| compound | space group | case | method | remark | result |
|---|---|---|---|---|---|
| As2GeS2Te2 | Imm2 | at a pressure of 3 GPa | r²SCAN | - | distance from germanium to the furthest atom in its first coordination sphere 2.226 angstrom; volumetric strain -6.364 % |
| FeSbTe4 | P2/m | +1.8% shear strain between [010] and [001] | rev-vdW-DF2 | - | N(E) within ~0.2 eV of E_F 0.576 states/eV per atom; strain energy per atom 1.001 meV per atom; shear stress σ_s 0.663 GPa |
| marcasite-type P2Ru | - | - | PET-MAD-S 1.6 (machine-learned potential) | - | formation enthalpy -0.7 eV atom⁻¹ |
| MoN2W | P-3m1 | - | PBE | - | N(E) within ~0.2 eV of E_F 0.433 states/eV per atom; mean carrier speed at the Fermi energy 7.423 10⁵ m/s |
| CdCu | Pm-3m | - | AM05 | doubtful | mean carrier speed at the Fermi energy 13.28 10⁵ m/s |
| C2Hf3Sn | P-3m1 | - | PET-OMat-S (machine-learned potential) | - | formation enthalpy 0.1 eV atom⁻¹ |
| La3Pd3As4 | I-43d | - | MACE-MPA-0 (machine-learned potential) | - | Hill shear modulus 15.86 GPa; E_Hill 44.21 GPa; elastic tensor component C11 91.14 GPa; elastic tensor component C12 58.18 GPa; elastic tensor component C44 15.47 GPa; VRH Poisson's ratio 0.394 |
| La2NiSb4Zn | P-4m2 | - | PBE | - | formation enthalpy -0.7 eV atom⁻¹ |
| HgSTeZn | P3m1 | - | PBEsol | without LO-TO splitting | top zone-centre optical mode 260 1/cm |
| BiPSe4 | Cmcm | - | r²SCAN | - | computed energy gap 0.6 eV |
| As3GaIn2 | Imm2 | - | PBEsol | - | volume per atom 26 Å³ per atom |
| In2O5P | P-1 | (001) biaxial strain, ε = -1% | PBE | - | m_h* (harmonic average over directions) 2.391 m₀ |
| B2NP | Cm | - | GFN1-xTB (tight binding) | - | minimum optical phonon frequency ω_min at the Γ point (imaginary modes negative) 217.2 1/cm |
| CsKNb2O6 | P4/mmm | - | TPSS | - | computed minimum vertical band gap 1.597 eV |
| Cl3CsPb | R3m | (0001) biaxial strain, ε = +0.5% | PBEsol | - | out-of-plane strain normal to (0001) -0.722 % |
| O7Sn2Sr3 | I4/mmm | - | PBE | - | CBM effective mass 0.32 m₀ |